Simulation summary

crystal, space group, system, method, "distance between F and its closest neighboring atom at the core, charge -1 [Å]", "Löwdin Q(F), core site, charge state -1 [e]", "distance of the lowest-energy site from the dislocation core centre, charge state -1 [Å]", "excess Voronoi volume, in the undecorated dislocation core, of the lowest-energy site for defect charge -1 [%]"
InP, F-43m, "interstitial F at the P core of the 30° Shockley partial, Burgers vector 1/6⟨112⟩, line along ⟨110⟩, glide plane (111), core structure: glide set, with its core atoms paired along the line, one defect per 16.7 Å of line", r²SCAN, 2.32, -0.57, 0.3, 3.2